DFT results

cubic BN, C-for-N substitution next to a C-for-N substitution (CN–CN), charge -1, spin 1/2, about C2v symmetry, nucleus: B with 3 N at 1.56 to 1.59 Å and 1 C at 1.61 Å, 1.61 Å from the atom with the most spin, mean of 2 alike | HSE06 | quadrupole coupling eQVzz/h of ¹¹B -0.88 MHz | field-gradient asymmetry η 0.38 | net spin on the atom (in its Voronoi cell) 0.069 electrons | net s spin on the atom (in its PAW sphere) 0.010 electrons | net p spin on the atom (in its PAW sphere) 0.048 electrons
4H-SiC, Cl-for-C substitution next to a B-for-Si substitution (ClC–BSi), 4H polytype, charge +1, spin 1/2, on the hexagonal site of C and the quasi-cubic site of Si, about C1 symmetry, nucleus: B with 3 C at 1.64 to 1.65 Å, part of the defect, 3.96 Å from the atom with the most spin | HSE06 | quadrupole coupling eQVzz/h of ¹¹B 4.19 MHz | field-gradient asymmetry η 0.03 | net spin on the atom (in its Voronoi cell) 0.022 electrons | net s spin on the atom (in its PAW sphere) 0.001 electrons | net p spin on the atom (in its PAW sphere) 0.010 electrons
wurtzite AlN (P63mc), B on Al's site next to Hf on Al's site, charge 0, spin 1/2, about C1 symmetry, nucleus: B with 4 N at 1.58 to 1.71 Å, part of the defect, 3.16 Å from the atom with the most spin | r2SCAN on HSE06 geometries | quadrupole coupling eQVzz/h of ¹¹B -0.61 MHz | net spin on the atom (in its Voronoi cell) 0.034 electrons
Si2N2O (Cmc2_1), B-for-Si substitution next to an Al-for-Si substitution (BSi–AlSi), charge +1, spin 3/2, about C1 symmetry, nucleus: B with 1 O at 1.43 Å and 3 N at 1.54 to 1.66 Å, part of the defect, 1.59 Å from the atom with the most spin | DD-PBE0 on HSE06 geometries (remark: the sign means little, as η is near 1) | quadrupole coupling eQVzz/h of ¹¹B -1.00 MHz